Simulation summary

At the HSE06 on r2SCAN geometries level, the Si vacancy at the Frank partial of interstitial type in Si (space group Fd-3m) (Burgers vector 1/3⟨111⟩, line along ⟨110⟩, fault plane (111), core structure: 5/7 ring, with every atom fourfold, one defect per 15.4 Å of line) (remark: the same calculation in r2SCAN missed its lab check) shows a defect–dislocation binding energy at EF = EV + 0.19 eV, positive for attraction of 2.87 eV and a defect–dislocation binding energy at EF = EV + 0.8 eV, positive for attraction of 2.71 eV.
According to r²SCAN, the Si vacancy at the Si-core 30° Shockley partial in the basal plane of carborundum (SiC) (space group P6_3mc, No. 186) (4H polytype, Burgers vector 1/3⟨1-100⟩, line along ⟨11-20⟩, glide plane (0001), core structure: glide set, with its core atoms paired along the line, one defect per 12.3 Å of line) (remark: this method missed its lab check in Si; a neighbour fills the vacancy at the core or in the bulk) has a defect–dislocation binding energy at EF = EV + 0.44 eV, positive for attraction of 2.04 eV and a defect–dislocation binding energy at EF = EV + 2.44 eV, positive for attraction of 2.59 eV.